DFT results

* strontium magnesium silver antimonide (Sr$_3$Mg$_2$Ag$_2$Sb$_4$) (space group P-3m1), at the lattice parameters of Sr$_3$Mg$_2$Ag$_2$As$_4$: PET-MAD-S 1.6 (machine-learned potential) G$_{VRH}$ 40.24 GPa, Hill-averaged Young's modulus 103.9 GPa, elastic modulus C$_{11}$ 159.6 GPa, elastic modulus C$_{12}$ 80.06 GPa, elastic modulus C$_{13}$ 53.06 GPa, elastic modulus C$_{33}$ 94.03 GPa
* Ti-Co-Cu compound Ti$_6$CoCu (space group I4/mmm): SevenNet-l3i5 (machine-learned potential) G$_{VRH}$ 24.87 GPa, Hill-averaged Young's modulus 69.66 GPa, elastic modulus C$_{11}$ 180.1 GPa, elastic modulus C$_{12}$ 104.6 GPa, elastic modulus C$_{13}$ 109.2 GPa, elastic modulus C$_{33}$ 109.6 GPa
* lead beryllium sulfide (Pb$_3$BeS$_4$) (space group P4/mmm): PET-MAD-S 1.6 (machine-learned potential) G$_{VRH}$ 13.73 GPa, Hill-averaged Young's modulus 36.05 GPa, elastic modulus C$_{11}$ 79.09 GPa, elastic modulus C$_{12}$ 43.42 GPa, elastic modulus C$_{13}$ 13.18 GPa, elastic modulus C$_{33}$ 33.16 GPa
* Al-Sc-Pt-Ga compound AlScPt$_2$Ga$_2$ (space group P-3m1): PET-MAD-S 1.6 (machine-learned potential) G$_{VRH}$ 25.15 GPa, Hill-averaged Young's modulus 70.72 GPa, elastic modulus C$_{11}$ 219.4 GPa, elastic modulus C$_{12}$ 168.3 GPa, elastic modulus C$_{13}$ 71.75 GPa, elastic modulus C$_{33}$ 142.4 GPa
* As3 Ga5 N1 P1 (space group R3m): PET-OMat-S (machine-learned potential) G$_{VRH}$ 36.36 GPa, Hill-averaged Young's modulus 92.89 GPa, elastic modulus C$_{11}$ 114.9 GPa, elastic modulus C$_{12}$ 54.14 GPa, elastic modulus C$_{13}$ 33.28 GPa, elastic modulus C$_{33}$ 155.3 GPa
* AgTaO$_3$ (silver tantalate) (space group Pm-3m), at the lattice parameters of KTaO$_3$: PET-OMat-S (machine-learned potential) G$_{VRH}$ 79.18 GPa, Hill-averaged Young's modulus 208.1 GPa, elastic modulus C$_{11}$ 365.0 GPa, elastic modulus C$_{12}$ 97.02 GPa, elastic modulus C$_{44}$ 54.88 GPa, ν$_{VRH}$ 0.314
* Cs2 F5 Hf1 K1 O1 (space group I4mm): DFT-r2SCAN G$_{VRH}$ 18.90 GPa, Hill-averaged Young's modulus 48.58 GPa, elastic modulus C$_{11}$ 60.12 GPa, elastic modulus C$_{12}$ 34.58 GPa, elastic modulus C$_{13}$ 19.80 GPa
* titanium platinum nickel silicide (Ti$_3$Pt$_2$NiSi$_3$) (space group P3m1): PET-OMat-S (machine-learned potential) G$_{VRH}$ 75.20 GPa, Hill-averaged Young's modulus 194.9 GPa, elastic modulus C$_{11}$ 262.0 GPa, elastic modulus C$_{12}$ 109.7 GPa, elastic modulus C$_{13}$ 101.0 GPa, elastic modulus C$_{33}$ 283.1 GPa
* V-Mo-Ru compound V$_4$Mo$_3$Ru (space group P4/mmm): PET-OMat-S (machine-learned potential) G$_{VRH}$ 74.27 GPa, Hill-averaged Young's modulus 200.6 GPa, elastic modulus C$_{11}$ 374.1 GPa, elastic modulus C$_{12}$ 154.6 GPa, elastic modulus C$_{13}$ 144.4 GPa, elastic modulus C$_{33}$ 381.6 GPa
* Fe-Ir-Pd-Ni compound Fe$_7$Ir$_3$PdNi$_3$ (space group P4mm): PET-OMat-S (machine-learned potential) G$_{VRH}$ 108.2 GPa, Hill-averaged Young's modulus 272.6 GPa, elastic modulus C$_{11}$ 378.2 GPa, elastic modulus C$_{12}$ 54.45 GPa, elastic modulus C$_{13}$ 143.1 GPa, elastic modulus C$_{33}$ 264.1 GPa
* Co-Pt-Au-Pd compound Co$_2$Pt$_4$AuPd (space group P4mm): EAM (force field) G$_{VRH}$ 52.91 GPa, Hill-averaged Young's modulus 147.4 GPa, elastic modulus C$_{11}$ 344.7 GPa, elastic modulus C$_{12}$ 184.1 GPa, elastic modulus C$_{13}$ 209.4 GPa, elastic modulus C$_{33}$ 227.7 GPa
* Fe-Co-Ni compound FeCo$_3$Ni$_3$ (space group R3m): EAM (force field) G$_{VRH}$ 65.51 GPa, Hill-averaged Young's modulus 174.1 GPa, elastic modulus C$_{11}$ 292.1 GPa, elastic modulus C$_{12}$ 123.0 GPa, elastic modulus C$_{13}$ 94.52 GPa, elastic modulus C$_{33}$ 313.8 GPa